Simulation summary

## potassium sodium niobate (KNaNb2O6) in Pmma, #51, 2/2 superlattice
HSE06 results
average distance d_avg from Na to the 12 nearest atoms: 2.782 Å